{"formula": "Sb2S3", "sg": "C2/m, monoclinic", "xc": "r2SCAN+rVV10", "hole effective mass at 18 degrees from the direction perpendicular to the ab plane [m0]": 1.1, "hole effective mass along b [m0]": 1.5, "effective mass of holes at 18° to the a-axis [m0]": 5.4}
{"formula": "Ca3Ga2Cl8", "sg": "C2/m, monoclinic", "xc": "r2SCAN+rVV10", "effective mass of holes at 7° to the a-axis [m0]": 1.7, "hole effective mass at 7 degrees from the direction perpendicular to the ab plane [m0]": 3.9, "hole effective mass along b [m0]": 7.8}
{"formula": "danburite (CaSi2B2O8)", "xc": "r2SCAN meta-GGA", "hole effective mass along b [m0]": 9.0, "effective hole mass parallel to a [m0]": 19, "c-axis hole effective mass [m0]": 24}
{"formula": "C16H12O10", "sg": "P-1", "xc": "r2SCAN+rVV10", "hole effective mass at 9 degrees from the direction perpendicular to the ab plane [m0]": 3.8, "hole mass along an axis tilted 20° from [1−10] [m0]": 7.4, "hole mass along an axis tilted 14° from [110] [m0]": 25}
{"formula": "GdDyCu2O2S2", "sg": "P4mm", "xc": "r2SCAN meta-GGA", "m_h* (ab plane) [m0]": 0.89, "c-axis hole effective mass [m0]": 3.8}
{"formula": "Ag2AsS2", "sg": "Pc, monoclinic", "xc": "r2SCAN meta-GGA", "m_h at 2° to [001] [m0]": 0.58, "hole effective mass along b [m0]": 2.1, "hole effective mass at 2° from the normal to the bc plane [m0]": 15}
{"formula": "KSmSe4", "sg": "P4/nbm, tetragonal", "xc": "r2SCAN+rVV10", "m_h* (ab plane) [m0]": 0.30, "c-axis hole effective mass [m0]": 26}
{"formula": "CsTiF4", "sg": "P4/nmm, tetragonal", "xc": "r2SCAN+U", "m_h* (ab plane) [m0]": 11}
{"formula": "BaAgAuSnSe4", "sg": "C2, monoclinic", "xc": "r2SCAN+rVV10", "hole effective mass at 17° from the normal to the bc plane [m0]": 0.22, "hole effective mass along b [m0]": 0.53, "m_h at 17° to [001] [m0]": 0.70}
{"formula": "CsNiGaF6", "sg": "Imma", "xc": "r2SCAN+U", "effective hole mass parallel to a [m0]": 1.8}
{"formula": "BaCaO2", "sg": "Pnma", "xc": "r2SCAN meta-GGA", "effective hole mass parallel to a [m0]": 0.73, "hole effective mass along b [m0]": 2.8, "c-axis hole effective mass [m0]": 8.8}
{"formula": "RbMnBr2F", "sg": "P4/mmm, tetragonal", "xc": "r2SCAN+U+rVV10", "m_h* (ab plane) [m0]": 7.0, "c-axis hole effective mass [m0]": 3.0}
{"formula": "MgInAlO4", "sg": "P4122", "xc": "r2SCAN meta-GGA", "m_h* (ab plane) [m0]": 2.5, "c-axis hole effective mass [m0]": 2.5}
{"formula": "C12H8Br2N4Ni", "sg": "P-1, triclinic", "xc": "r2SCAN+rVV10", "effective hole mass parallel to a [m0]": 0.39}
{"formula": "K14Fe4O13", "sg": "P2_1/c, monoclinic", "xc": "r2SCAN+U", "effective hole mass parallel to a [m0]": 16}
{"formula": "Zn3(PO4)2·H2O", "sg": "P2_1/c, monoclinic", "xc": "r2SCAN meta-GGA", "hole effective mass along b [m0]": 6.1, "effective mass of holes at 9° to the a-axis [m0]": 24, "hole effective mass at 9 degrees from the direction perpendicular to the ab plane [m0]": 33}